{"compound": "Cs9Fe2Se7", "space_group": "P213", "method": "r²SCAN+rVV10", "cell volume per atom [A^3/atom]": 38.5}
{"compound": "CoLaY3", "space_group": "Pm-3m, no. 221", "method": "r2SCAN", "ε2 at 0.5 eV excluding the intraband (Drude) term": 74, "ε2 at 0.75 eV excluding the intraband (Drude) term": 38, "ε2 at 1 eV excluding the intraband (Drude) term": 24, "ε2 at 1.25 eV excluding the intraband (Drude) term": 18, "ε2 at 1.5 eV excluding the intraband (Drude) term": 19, "ε2 at 2 eV excluding the intraband (Drude) term": 19}
{"compound": "Ba2LaMnSe5", "space_group": "Cmc21", "method": "r²SCAN+rVV10 shifted to the HSE06 gap", "refractive index at 589 nm for light polarized along a": 2.30, "refractive index along the b axis at 589 nm": 1.85, "refractive index along the c axis at 589 nm": 1.95}
{"compound": "HgO6Se2Tl2", "space_group": "R-3m, no. 166", "method": "r²SCAN shifted to the HSE06 gap", "static index of refraction (electronic only)": 2.10, "high-frequency dielectric constant ε∞": 4.43, "real refractive index (589 nm)": 2.18, "static electronic birefringence": 0.083, "589 nm birefringence": 0.081, "Abbe number": 21}